{"compound": "Au13Pd3", "space_group": "No. 38", "system": "neutral Au vacancy defect (Vac_{Au}) (site 1 of 7), 32-atom cell, Pd-rich growth conditions", "method": "DFT (PBEsol)", "E_f [eV]": 0.80}
{"compound": "(100)-oriented GaNi2Y2 surface", "space_group": "No. 71", "system": "thickness t = 8.3 Å", "method": "vdW-DF-cx", "DOS within ~0.2 eV of E_F [states/eV per atom]": 0.858}